Task: estimate the DFT-PBEsol result for Nb self-diffusion along the Σ5 (310)[001] symmetric tilt grain boundary in bcc Nb (remark: the same calculation in r2SCAN missed its lab check).
Answer: vacancy migration barrier along [001] (Nb vacancy) 0.23 eV, vacancy migration barrier along [1$\bar{3}$0] (Nb vacancy) 0.23 eV and E$_m$ of the Nb self-interstitial along [001] 0.02 eV